Q: What does rMS-RPBEl give for tetragonal Cs2MgPbTe4 [I-42m, No. 121]?
A: The average volume per atom is 45 Å³ per atom.

Q: What does HSE12s give for tetragonal Ta6IrPd [I4/mmm, No. 139]?
A: The average volume per atom is 17 Å³ per atom.

Q: What does r2SCAN give for orthorhombic Rb3K3Hg3Te2Se [Imm2, No. 44] (under 3 GPa)?
A: The a-axis length is 5.625 Å, the b-axis length is 16.93 Å, the lattice parameter c is 8.024 Å, the density ρ is 5.692 g/cm3, the average nearest-neighbor distance ⟨dNN⟩ is 3.374 Å and the shortest Rb nearest-neighbour distance is 3.309 Å.

Task: estimate the HSE06 result for monoclinic MgZnCd5Te7 [Cm, No. 8] (under 4 GPa).
Answer: computed direct band gap 2.070 eV